{"formula": "ordered GaTe₀.₂₅Se₀.₇₅", "sg": "P3m1", "xc": "vdW-DF-cx", "volume per atom [Å^3/atom]": 26.7}
{"formula": "4H-zinc sulfide", "case": "P63mc configuration 2 prior to optimization", "xc": "DFT (PBE)", "energy relative to the P63mc (form 1) phase [meV atom⁻¹]": 0.87}
{"formula": "CdZrH₆", "sg": "R3̄m", "xc": "DFT (PBEsol)", "remark": "doubtful", "length of lattice vector c [angstrom]": 18.03, "mean distance to the closest neighbouring atom [angstrom]": 1.960}
{"formula": "ordered Si₀.₅Ge₀.₂₅Sn₀.₂₅", "sg": "Pm", "case": "under biaxial strain of +1.5% in the (010) plane", "xc": "DFT (PBE)", "first-shell Si bond distance (max.) [angstrom]": 2.684, "(010) out-of-plane strain [%]": -0.695}
{"formula": "ordered InAs₀.₄Sb₀.₆", "sg": "R3m", "xc": "PET-OMat-S (machine-learned potential)", "compression modulus [GPa]": 40}
{"formula": "ordered Ge₀.₂₅Si₀.₇₅", "sg": "Cm", "case": "ε_[100] = +1.5%, uniaxial", "xc": "DFT (PBE)", "CBM effective mass [mₑ]": 0.28}
{"formula": "SnGe₄Si₇", "sg": "Cm", "case": "ε_[010] = +2.25%, uniaxial", "xc": "mBJ", "CBM effective mass [mₑ]": 0.34}
{"formula": "KCaSnNbO₆", "sg": "F4̄3m", "xc": "MACE-MPA-0 (machine-learned potential)", "frequency of the lowest Γ-point optical mode (negative values denote imaginary frequencies) [cm⁻¹]": -182.2}